Computed values

At the r²SCAN level, an intermetallic RuPtNiAl$_3$(110) slab (P4mm) (t$_{film}$ = 4.3 Å) shows a surface energy of 1.89 J/m².
At the GGA-PBEsol level, an intermetallic ZrAuCu(100) slab (I4mm) (t$_{film}$ = 3.4 Å) shows a surface energy of 1.89 J/m².
According to SevenNet-0 (machine-learned potential), the (001) face of ZnVO$_3$ (zinc vanadium oxide) (Pnma) (t$_{film}$ = 5.0 Å) has a surface energy of 0.73 J/m².
At the GGA-PBEsol level, a La$_2$PTe(11-20) slab (R3m) (t$_{film}$ = 17.0 Å) shows a surface energy of 1.01 J/m².
At the MACE-MPA-0 (machine-learned potential) level, an intermetallic NbCo$_3$(001) slab (Pmmn) (t$_{film}$ = 9.0 Å) shows a surface energy of 2.34 J/m².
At the PET-OMAD-S (machine-learned potential) level, a ScMoO$_4$F(110) slab (C2/m) (t$_{film}$ = 10.5 Å) shows a surface energy of 0.48 J/m².
At the r2SCAN+SOC level, the (11-20) face of YbPt$_2$B (ytterbium platinum boride) (P6$_2$22) (t$_{film}$ = 3.6 Å) (remark: doubtful: it includes the strain energy of another functional's geometry) shows a surface energy of 1.65 J/m².
According to MS0, the (100) surface of In3Ga2Sn2 (C2/m) (15.3 Å film) (remark: doubtful: it includes the strain energy of another functional's geometry) has a surface energy of 0.47 J/m².
At the PET-OMAD-S (machine-learned potential) level, the (010) face of Cd$_2$ZnSe$_3$ (cadmium zinc selenide) (Imm2) (t$_{film}$ = 18.9 Å) shows a surface energy of 0.35 J/m².
At the PET-MAD-S 1.6 (machine-learned potential) level, the (10-10) surface of MgLaAu4Zn2 (R-3m) (5.1 Å film) shows a surface energy of 1.00 J/m².
At the GGA-PBEsol level, a La$_6$SbBi$_5$(010) slab (C2/m) (t$_{film}$ = 6.9 Å) shows a surface energy of 0.99 J/m².
At the r²SCAN level, the (010) face of IrPdSi$_2$ (iridium palladium silicide) (P2$_1$/m) (t$_{film}$ = 10.5 Å) shows a surface energy of 1.94 J/m².
According to HISS, a Bi$_3$AsSe$_2$(010) slab (C2/c) (t$_{film}$ = 6.9 Å) (remark: doubtful: it includes the strain energy of another functional's geometry) has a surface energy of 0.38 J/m².
At the BEEF-vdW level, an intermetallic Co$_2$Cu$_2$Al(001) slab (I4/mmm) (t$_{film}$ = 7.1 Å) (remark: doubtful: it includes the strain energy of another functional's geometry) shows a surface energy of 1.46 J/m².
According to SevenNet-l3i5 (machine-learned potential), the (110) surface of Ba2MgSeO6 (Fm-3m) (5.6 Å film) has a surface energy of 0.96 J/m².
At the PET-OMat-S (machine-learned potential) level, a MgCu$_2$SiS$_2$Se$_2$(110) slab (Fmm2) (t$_{film}$ = 13.8 Å) shows a surface energy of 0.58 J/m².